MoVS4 (molybdenum vanadium sulfide), Cl substitutional on S (next to 2 Mo and 1 V) in a sheet, on 1 of 24 sublattice sites | HSE (remark: doubtful) | work function 5.95 eV
TiBi2 intermetallic [Fddd], (010) surface plane, film 10.1 angstroms in thickness | DFT-LDA | work function 4.45 eV
rhombohedral Ni3Se2 [R32], (10-10) surface, 10.3 Å film | r²SCAN | work function 5.01 eV
ZrCuSn [P63mc], (11-20) surface, 6.6 Å film | HISS | work function 4.21 eV
AgAl4 [I4/mmm], (101) surface, 5.7 Å film | GGA-PBEsol | work function 4.23 eV
AuAl8 intermetallic [I4/mmm], (001) surface plane, film 4.0 angstroms in thickness | MGGAC | work function 4.58 eV
Sr2Pd2Bi3 intermetallic, (100) slab, slab thickness of about 11 Å, indexed in the ordered cell, Bi atoms nearest the surface replaced with Sb | TM | work function 3.10 eV
WMoC (tungsten molybdenum carbide) [P-3m1], (10-10) surface plane, film 7.9 angstroms in thickness | HSE | work function 3.80 eV
Mg4Pd2GaAl [P-6m2], (11-20) surface, 8.8 Å film | r²SCAN | work function 4.23 eV
TiAl3 intermetallic, (111) slab, ~9 Å thick, outermost Al replaced by Pt | GGA-PBEsol | work function 4.46 eV
Ta3Ru4Al [R-3m], (11-20) surface, 6.6 Å film | GGA-PBEsol | work function 4.72 eV
Ti4CuGa5 [P4/m], (110) surface, 8.8 Å film | r2SCAN+SOC | work function 3.56 eV
Cs2VF4 (cesium vanadium fluoride) [I4/mmm], (001) surface plane, film 7.3 angstroms in thickness | GGA-PBEsol (remark: not the ground state; doubtful) | work function 1.28 eV
TiIrP (titanium iridium phosphide) [P-62m], (10-10) surface plane, film 5.4 angstroms in thickness | r²SCAN | work function 4.28 eV
Cr5NiS8 (chromium nickel sulfide) [P-1], (010) surface plane, film 10.3 angstroms in thickness | GGA-PBEsol (remark: not the ground state; doubtful) | work function 5.32 eV
VS (vanadium sulfide) [P-6m2], (11-20) surface plane, film 7.8 angstroms in thickness | r²SCAN (remark: doubtful) | work function 3.93 eV